Crystal & System & Theory & Remark & Result \\
\hline
TiCl4 adsorbed on Si-terminated C54-TiSi2(111) precovered with 5.9 I per nm² & 1.36 nm² cell & r2SCAN+rVV10//rev-vdW-DF2 & the same calculation in rev-vdW-DF2 missed its lab check on clean surfaces; the layer has a lower arrangement that the search missed & E$_{ad}$ (negative = bound) -0.42 eV \\
a-InGaZnO$_{4}$ (6.9 OH/nm²) & reaction OH* + NH3 → NH2* + H2O (surface group's replacement), lateral cell size 1.16 nm² & HSE06-D3(BJ)//r2SCAN+rVV10 & not checked against measurements; a higher saddle may lie on the way; one patch of a glass that a learned potential made; the barrier may be largely the molecule's release from another site & forward barrier from the adsorbed state 0.83 eV; relative energy of the TS (separated reactants = 0) -0.12 eV; reverse barrier from the adsorbed products 0.63 eV; overall ΔE‡ including the desorption step (greatest rise from any state to any that follows it) 1.20 eV \\